Calculated properties

With DFT (r2SCAN), we obtain for Sc2Zr3Co2 (C2/m) (at 4.5 GPa) a cell length a of 10.93 Å, a unit-cell parameter b of 3.281 Å, a lattice constant c of 8.012 Å, a theoretical density of 6.097 g/cm3, an avg. NN distance r_NN of 2.569 Å and a minimum first-shell coordination distance d_min of Zr of 2.519 Å.
With PET-OMat-S (machine-learned potential), we obtain for TiMoP2 (P6_3/mmc, No. 194) a bulk modulus of 166 GPa.